Simulation summary

According to HSE06 ΔSCF on r2SCAN+rVV10 geometries, a surface Si atom (bonded to 3 Si, and to O of the adsorbate; 0.4 Å below the adsorbate-free surface's top heavy atom; one of 2 alike) beside intact adsorbed MoO2Cl2 on bare Si(100), with buckled dimers (p(2×2)) (coverage 0.85 per nm²) (remark: its lab check passed, but had no case like this; at best metastable, as a reacted form is lower) has an E_B(Si 2p3/2) (adsorbate-free surface E_vac = 0, calibrated to one experimental line) of 105.13 eV and a Si 2p3/2 core-level shift with respect to the substrate line of 0.83 eV. At the PBEsol ΔSCF on r2SCAN+rVV10 geometries level, a Si atom (bonded to 3 C and Cl) of intact adsorbed SiMe3Cl on β-Si3N4 (10-10) surface without adsorbates (coverage 0.76 × 10¹⁴ cm⁻²) (remark: its lab check passed, but had no case like this; at best metastable, as a reacted form is lower) shows an E_B(Si 2p3/2) (adsorbate-free surface E_vac = 0, calibrated to one experimental line) of 107.68 eV and a Si 2p3/2 core-level shift with respect to the substrate line of 0.41 eV. According to PBEsol ΔSCF on r2SCAN+rVV10 geometries, a surface Si atom (bonded to 3 Ge, and to C of the adsorbate; 0.4 Å below the adsorbate-free surface's top heavy atom) beside reacted GaEt3 (split into C4H10Ga (on Ge) and C2H5 (on Si)) on bare Si0.5Ge0.5(100) in the p(2×2) buckled-dimer reconstruction (coverage 0.82 × 10¹⁴ cm⁻²) (remark: its lab check passed, but had no case like this; one random arrangement of the alloy; other products may be lower) has an E_B(Si 2p3/2) (adsorbate-free surface E_vac = 0, calibrated to one experimental line) of 104.31 eV and a Si 2p3/2 core-level shift with respect to the substrate line of 0.02 eV.